Simulation summary

RhCaGe (space group P4/nmm) was studied in r2SCAN, where its average volume per atom equals 20.2 Å3/atom.
CaMg2TeO6 (space group R3) was studied in DD-r2SCANH with spin-orbit coupling, where its calculated energy gap equals 6.44 eV.
PbInBaH (space group P3m1) was studied in HSE06, where its net magnetic moment μ equals 0.00 μB per atom.
HBO2 (space group P21) was studied in r2SCAN+rVV10, where its E_f equals -1.91 eV/atom. When HBO2 (phase not stated) is measured, the formation enthalpy is -794.25 kJ/mol (298.15 K).